compound; system; theory; remark; total electron ionization cross section at 12 eV [Å²]; total electron ionization cross section at 15 eV [Å²]; total electron ionization cross section at 20 eV [Å²]; total electron ionization cross section at 30 eV [Å²]; total electron ionization cross section at 50 eV [Å²]; total electron ionization cross section at 70 eV [Å²]
gaseous Ni(O)H; name: hydridooxonickel; binary-encounter-Bethe (BEB) theory on G0W0 levels//ωB97X-D3(BJ); "not checked against measurements; a ground state's spin is unsure"; 0.0920; 0.667; 1.74; 3.21; 4.65; 5.19
gaseous GaBr3(SMe2); name: tribromo(dimethyl sulfide)gallium; binary-encounter-Bethe (BEB) theory on G0W0 levels//ωB97X-D3(BJ); not checked against measurements; 1.56; 5.36; 11.5; 19.3; 24.8; 25.3
gaseous GaCl2(OMe); name: dichloro(methoxo)gallium; binary-encounter-Bethe (BEB) theory on G0W0 levels//ωB97X-D3(BJ); not checked against measurements; 0.0838; 1.55; 4.69; 9.04; 12.7; 13.6
gaseous Ni(OAc)2; name: bis(acetato)nickel; binary-encounter-Bethe (BEB) theory on G0W0 levels//ωB97X-D3(BJ); "not checked against measurements; a ground state's spin is unsure"; 0.226; 1.41; 4.65; 10.1; 15.6; 17.6
gaseous LaCl3(SMe2); name: trichloro(dimethyl sulfide)lanthanum; binary-encounter-Bethe (BEB) theory on G0W0 levels//ωB97X-D3(BJ); not checked against measurements; 0.960; 4.80; 10.9; 18.9; 25.1; 26.0
gaseous ZnCl2(AsH3); name: (arsine)dichlorozinc; binary-encounter-Bethe (BEB) theory on G0W0 levels//ωB97X-D3(BJ); not checked against measurements; 0.433; 2.39; 5.93; 10.7; 14.3; 14.9
gaseous Ge(iPr)Cl3; name: trichloro(isopropyl)germane; binary-encounter-Bethe (BEB) theory on G0W0 levels//ωB97X-D3(BJ); not checked against measurements; 0.178; 2.56; 7.82; 15.1; 20.8; 21.8
gaseous TiOBr2; name: dibromooxotitanium; binary-encounter-Bethe (BEB) theory on G0W0 levels//ωB97X-D3(BJ); not checked against measurements; 0.337; 2.47; 5.78; 9.76; 12.6; 13.1